Q: What does HISS give for N on O's site in amorphous InGaZnO4 (cooled at 3 K/ps) (remark: a learned potential made the glass; not checked against measurements, and a related check on crystals missed)?
A: The intersite standard deviation of the energy change on filling the oxygen vacancy (per ½N2 consumed, vacant site charge 0, filled site charge -1, ε_F at the CBM) is 0.53 eV and the intersite standard deviation of the energy change on filling the oxygen vacancy (per ½N2 consumed, vacant site charge +2, filled site charge -1, ε_F at the CBM) is 1.17 eV.

Task: estimate the r²SCAN result for the N_O defect in a-In-Ga-Zn-O with a cation ratio of In:Ga:Zn = 4:2:3 (remark: a learned potential made the glass; not checked against measurements, and a related check on crystals missed).
Answer: intersite standard deviation of the energy change on filling the oxygen vacancy (per ½N2 consumed, vacant site charge 0, filled site charge -1, ε_F at the CBM) 0.64 eV

Q: What does r²SCAN give for N on O's site in amorphous In-Ga oxide (In:Ga = 3:1) (remark: a learned potential made the glass; not checked against measurements, and a related check on crystals missed)?
A: The intersite standard deviation of the energy change on filling the oxygen vacancy (per ½N2 consumed, vacant site charge +2, filled site charge -1, ε_F at the CBM) is 0.67 eV.